compound; symmetry; method; net moment [μB per atom]
Re3Ag5O12; No. 150; r2SCAN; 0.00